{"compound": "protolytic elimination of H2 from SiH(CH3)3 + HBr to form SiBr(CH3)3 in the gas phase", "method": "ωB97M-V//ωB97X-D3(BJ)", "ΔH of reaction at 298 K [kJ mol⁻¹]": -99.6, "reaction free energy ΔG at 100 °C and 1 bar [kJ mol⁻¹]": -89.9, "reaction free energy ΔG at 200 °C and 1 bar [kJ mol⁻¹]": -87.6, "reaction free energy ΔG at 300 °C and 1 bar [kJ mol⁻¹]": -85.7, "reaction free energy ΔG at 400 °C and 1 bar [kJ mol⁻¹]": -83.8}
{"compound": "the gas-phase abstraction Rh(cod)Cp + F → Rh(cyclo[CH2CH2CHCHCH2CHCHCH])Cp + HF", "system": "cod: 1,5-cyclooctadiene", "method": "r2SCAN-D4//ωB97X-D3(BJ)", "remark": "the same calculation in ωB97M-V missed its lab check on transition metals' reaction enthalpies", "ΔH of reaction at 298 K [kJ mol⁻¹]": -203.4}
{"compound": "protolytic elimination of HBr from MoO2BrF + HF to form MoO2F2 in the gas phase", "method": "CCSD(T)//ωB97X-D3(BJ)", "remark": "the same calculation in ωB97M-V missed its lab check on transition metals' reaction enthalpies", "ΔH of reaction at 298 K [kJ mol⁻¹]": 13.8}
{"compound": "the gas-phase abstraction Rh(EtCp)(CO)2 + CH3 → Rh(cyclo[C(CH2CH2)CHCHCHCH])(CO)2 + CH4", "method": "ωB97M-V//ωB97X-D3(BJ)", "remark": "this method missed its lab check on transition metals' reaction enthalpies", "ΔH of reaction at 298 K [kJ mol⁻¹]": -15.6, "reaction free energy ΔG at 100 °C and 1 bar [kJ mol⁻¹]": -15.8, "reaction free energy ΔG at 200 °C and 1 bar [kJ mol⁻¹]": -16.0, "reaction free energy ΔG at 300 °C and 1 bar [kJ mol⁻¹]": -16.1, "reaction free energy ΔG at 400 °C and 1 bar [kJ mol⁻¹]": -16.3}
{"compound": "protolytic elimination of CH4 from Ti(CH3)Cl3 + HI to form TiCl3I in the gas phase", "method": "ωB97M-V//ωB97X-D3(BJ)", "remark": "this method missed its lab check on transition metals' reaction enthalpies", "ΔH of reaction at 298 K [kJ mol⁻¹]": -133.1, "reaction free energy ΔG at 100 °C and 1 bar [kJ mol⁻¹]": -127.7, "reaction free energy ΔG at 200 °C and 1 bar [kJ mol⁻¹]": -125.5, "reaction free energy ΔG at 300 °C and 1 bar [kJ mol⁻¹]": -123.0, "reaction free energy ΔG at 400 °C and 1 bar [kJ mol⁻¹]": -120.3}
{"compound": "HfH3Cl + BH3 → HfH4 + BH2Cl (gas-phase ligand exchange)", "method": "r2SCAN-D4//ωB97X-D3(BJ)", "remark": "not checked against measurements", "ΔH of reaction at 298 K [kJ mol⁻¹]": 126.8}
{"compound": "homogeneous gas-phase ligand metathesis YCl3 + SiH3N(CH3)2 → Y(N(CH3)2)Cl2 + SiH3Cl", "method": "r2SCAN-D4//ωB97X-D3(BJ)", "remark": "not checked against measurements", "ΔH of reaction at 298 K [kJ mol⁻¹]": 63.3}
{"compound": "the gas-phase protolysis Rh(NH2)3F3 + NH3 → Rh(NH2)4F2 + HF", "method": "ωB97M-V//ωB97X-D3(BJ)", "remark": "this method missed its lab check on transition metals' reaction enthalpies; spin-contaminated", "ΔH of reaction at 298 K [kJ mol⁻¹]": 1.8, "reaction free energy ΔG at 100 °C and 1 bar [kJ mol⁻¹]": 10.6, "reaction free energy ΔG at 200 °C and 1 bar [kJ mol⁻¹]": 12.5, "reaction free energy ΔG at 300 °C and 1 bar [kJ mol⁻¹]": 14.2, "reaction free energy ΔG at 400 °C and 1 bar [kJ mol⁻¹]": 15.7}
{"compound": "protolytic elimination of CH4 from PtH(CH3)(CO)2 + H2 to form PtH2(CO)2 in the gas phase", "method": "CCSD(T)//ωB97X-D3(BJ)", "remark": "the same calculation in ωB97M-V missed its lab check on transition metals' reaction enthalpies", "ΔH of reaction at 298 K [kJ mol⁻¹]": -61.1}
{"compound": "gas-phase protolysis of Si(CH3)3(N(CH3)2) by CH3CH2OH to Si(CH3)3(OCH2CH3) + HN(CH3)2", "method": "ωB97M-V//ωB97X-D3(BJ)", "ΔH of reaction at 298 K [kJ mol⁻¹]": -50.7, "reaction free energy ΔG at 100 °C and 1 bar [kJ mol⁻¹]": -50.7, "reaction free energy ΔG at 200 °C and 1 bar [kJ mol⁻¹]": -50.3, "reaction free energy ΔG at 300 °C and 1 bar [kJ mol⁻¹]": -49.8, "reaction free energy ΔG at 400 °C and 1 bar [kJ mol⁻¹]": -49.1}
{"compound": "gas-phase protolysis MoH2Cp2 + H2O2 → MoH(OOH)Cp2 + H2", "method": "PW6B95-D3(BJ)//ωB97X-D3(BJ)", "remark": "the same calculation in ωB97M-V missed its lab check on transition metals' reaction enthalpies", "ΔH of reaction at 298 K [kJ mol⁻¹]": -9.7}
{"compound": "homogeneous gas-phase ligand metathesis WBr5 + SiH3N(CH3)2 → W(N(CH3)2)Br4 + SiH3Br", "method": "ωB97M-V//ωB97X-D3(BJ)", "remark": "not checked against measurements; strong spin-orbit coupling is left out", "ΔH of reaction at 298 K [kJ mol⁻¹]": -76.0, "reaction free energy ΔG at 100 °C and 1 bar [kJ mol⁻¹]": -73.1, "reaction free energy ΔG at 200 °C and 1 bar [kJ mol⁻¹]": -72.0, "reaction free energy ΔG at 300 °C and 1 bar [kJ mol⁻¹]": -71.0, "reaction free energy ΔG at 400 °C and 1 bar [kJ mol⁻¹]": -69.9}